Q: What does r2SCAN give for monoclinic IO₄PSr₂ (P2₁/c)?
A: The energy separation between the two highest valence bands is 0.00 eV.